AgCuIn4 (I422) / revPBE / N(E) within ~0.2 eV of EF 0.373 states/eV per atom
LuNiZnIn (F-43m, No. 216) / WC / N(E) within ~0.2 eV of EF 0.466 states/eV per atom / mean carrier speed at the Fermi energy 5.092 10⁵ m/s